First-principles data

We ran HSE06 hybrid DFT on a neutral Ti vacancy defect (site 2 of 2) in Ti3Pt3GeSi2 (space group Imm2) (36-atom supercell, elemental reference states) (remark: doubtful: it includes the strain energy of another functional's geometry) and found that its E_f is 5.08 eV.

When a neutral Ag-on-Al antisite (site 1 of 2) in TiAgAl2 (space group I-4m2) (36-atom cell, from the pure elements) is calculated with r²SCAN+SOC, the E_f is 1.09 eV.

When Re at the Ti position in TiCu2Al (space group Fm-3m) (1-in-8 replacement) is calculated with OFR2, the electronic density of states near the Fermi level (within about 0.4 eV) is 0.524 states/eV per atom.

When ordered BaAs2.5P0.5 (space group Cm) is calculated with r2SCAN meta-GGA, the mean atomic volume is 27.8 Å³/atom.

When κ-Co3AlC (space group Pm-3m) is calculated with optPBE-vdW, the electronic density of states near the Fermi level (within about 0.4 eV) is 0.710 states/eV per atom.

When a BeCd3Te4(100) slab (space group I-42m) (9.4 Å slab) is calculated with HSE06 hybrid DFT, the surface energy σ is 0.71 J/m².

We ran GGA-PBEsol on a neutral native Ga interstitial in Ca2ZnGa4Al3 (space group P-4m2) (30-atom supercell, elemental reference states) and found that its E_f is 2.02 eV.

We ran optB88-vdW on Pb substituting for Al (next to 10 Al, 1 Mo and 1 Ta) in TaMoCo3Al7 (space group P1) (1 in 21) and found that its electronic density of states near the Fermi level (within about 0.4 eV) is 0.708 states/eV per atom.

We ran MACE-MPA-0 (machine-learned potential) on Pt2NiAg (space group P4/mmm) and found that its elastic stiffness constant C44 is 64.93 GPa, its VRH Poisson's ratio is 0.345, its isotropic aggregate V_P is 3.981 km s⁻¹, its v_t (polycrystal) is 1.937 km s⁻¹ and its Debye temperature (elastic) is 263.1 K.

When Ag2CdGeS2Se2 (space group Fmm2) is calculated with PET-OMat-S (machine-learned potential), the mean atomic volume is 25.4 Å³/atom.

We ran SevenNet-l3i5 (machine-learned potential) on Bi4Ge3O12 (space group I-43d) and found that its formation enthalpy is -1.49 eV/atom.

When ordered GaSe0.75S0.25 (space group Pmc2_1) is calculated with GAM, the computed largest gap near E_F is 1.346 eV and the computed HOMO-LUMO energy gap ΔE_HL is 1.346 eV.

We ran r²SCAN+rVV10 on a freestanding sheet of SnZrO3 (space group R-3) (2 layers thick) and found that its electron effective mass m* is 1.79 m₀.

We ran HISS on a MgPbSnS3(11-20) slab (space group P3m1) (4.0 Å slab) and found that its computed E_g is 3.32 eV.

When La4PtSeTeS (space group Imma) is calculated with r²SCAN+SOC (remark: doubtful: it includes the strain energy of another functional's geometry), the energy relative to the composition-weighted average of La4PtSeS2 and La4PtSeTe2 in their Imma forms is 73.30 meV atom⁻¹.

When a FrLuS2(11-20) slab (space group R-3m) (6.0 Å slab) is calculated with sX-LDA (remark: doubtful: it includes the strain energy of another functional's geometry), the surface energy σ is 0.74 J/m².